First-principles data

Formula, Symmetry, System, Method, Remark, Result, experiment
rhombohedral ordered HgS0.2Te0.8, "R3m, rhombohedral", -, LAK, -, density of states within about 0.2 eV of the Fermi level 0.047 states/eV per atom, -
MgZnP2C2, Pmm2, -, r2SCAN meta-GGA, doubtful, density of states within about 0.2 eV of the Fermi level 0.205 states/eV per atom, -
rhombohedral HfWTi3C5, "R3m, rhombohedral", +2% [0001] uniaxial strain, DFT (PBE), -, density of states within about 0.2 eV of the Fermi level 0.213 states/eV per atom, -
rhombohedral Sn4P3, "R-3m, rhombohedral", -, rev-vdW-DF2, doubtful, density of states within about 0.2 eV of the Fermi level 0.316 states/eV per atom, -
TiSnSe4, -, sheet, rSCAN, -, density of states within about 0.2 eV of the Fermi level 0.192 states/eV per atom, -
tetragonal Na2Mg5Sn3, "I4/mmm, tetragonal", biaxially strained by +0.75% in the (001) plane, DFT (PBEsol), -, "density of states within about 0.2 eV of the Fermi level 0.325 states/eV per atom; energy relative to the unstrained cell 0.216 meV/atom; mean in-plane stress, positive in tension 0.169 GPa", -
rhombohedral ordered HgS0.5Te0.5, "R3m, rhombohedral", -, RPBE, -, density of states within about 0.2 eV of the Fermi level 0.051 states/eV per atom, -
Ge2V2Te5, P-3m1, -, RPBE, doubtful, density of states within about 0.2 eV of the Fermi level 0.786 states/eV per atom, -
hcp Os, -, -, SCAN, -, density of states within about 0.2 eV of the Fermi level 0.521 states/eV per atom; mean Fermi velocity 8.697 10⁵ m/s, -
tetragonal PbSiGe2, "P-4m2, tetragonal", biaxially strained by +1% in the (001) plane, DFT-LDA, -, "density of states within about 0.2 eV of the Fermi level 0.099 states/eV per atom; energy relative to the unstrained cell 1.618 meV/atom; mean in-plane stress, positive in tension 1.058 GPa", -
TiNbMoSi6, P2, +2.25% biaxial strain in the (001) plane, DFT (PBEsol), -, "density of states within about 0.2 eV of the Fermi level 0.341 states/eV per atom; energy relative to the unstrained cell 18.70 meV/atom; mean in-plane stress, positive in tension 9.444 GPa", -
tetragonal FeCoB2, "I-4m2, tetragonal", +2% [100] uniaxial strain, PW91, -, density of states within about 0.2 eV of the Fermi level 0.558 states/eV per atom; spin polarisation near the Fermi level -44.47 %; largest spin moment on one atom 1.549 μB, -
PtTe2, P-3m1, -, vdW-DF, doubtful: it relaxed to a cell whose proportions differ from the given one's by over 8%, density of states within about 0.2 eV of the Fermi level 0.386 states/eV per atom, -
hexagonal Fe2CoPd, "P-6m2, hexagonal", -, PW91, -, density of states within about 0.2 eV of the Fermi level 1.257 states/eV per atom; mean Fermi velocity 2.267 10⁵ m/s; spin polarisation near the Fermi level -73.03 %; largest spin moment on one atom 2.688 μB, -
rhombohedral Y5N3P2, "R-3m, rhombohedral", -, DFT-LDA, -, density of states within about 0.2 eV of the Fermi level 0.169 states/eV per atom, -
TaWC2, R-3m, -, DFT-LDA, -, density of states within about 0.2 eV of the Fermi level 0.386 states/eV per atom; mean Fermi velocity 7.241 10⁵ m/s, -
tetragonal ReMoO6, "P4/mmm, tetragonal", -2% [100] uniaxial strain, rev-vdW-DF2, -, density of states within about 0.2 eV of the Fermi level 0.153 states/eV per atom, -
trigonal TiWC, "P3m1, trigonal", biaxially strained by +1% in the (10-10) plane, DFT (PBEsol), -, "density of states within about 0.2 eV of the Fermi level 0.328 states/eV per atom; mean Fermi velocity 2.213 10⁵ m/s; energy relative to the unstrained cell 3.467 meV/atom; mean in-plane stress, positive in tension 4.577 GPa", -
monoclinic Ru2IrAg, "C2/m, monoclinic", -, TPSS, -, density of states within about 0.2 eV of the Fermi level 1.321 states/eV per atom; mean Fermi velocity 3.019 10⁵ m/s, -
orthorhombic TiTaSi4, "Amm2, orthorhombic", -, DFT (PBE), -, density of states within about 0.2 eV of the Fermi level 0.452 states/eV per atom, -
orthorhombic Co3Pd3In2Sb2, "Pmm2, orthorhombic", -, revPBE, -, density of states within about 0.2 eV of the Fermi level 0.736 states/eV per atom; spin polarisation near the Fermi level -31.54 %; largest spin moment on one atom 1.237 μB, -
Pt6InBi, P4/mmm, -, TPSS, -, density of states within about 0.2 eV of the Fermi level 0.436 states/eV per atom, -
Sb2PAs, R3m, -, DFT (PBE), -, density of states within about 0.2 eV of the Fermi level 0.202 states/eV per atom, -
L10 CoNi, "P4/mmm, tetragonal", -, r2SCAN meta-GGA, -, density of states within about 0.2 eV of the Fermi level 0.693 states/eV per atom; mean Fermi velocity 4.567 10⁵ m/s; spin polarisation near the Fermi level -63.63 %; largest spin moment on one atom 1.937 μB, "CoNi (Fm-3m): ordered moment = 1.8 μB (for Co, neutron diffraction)"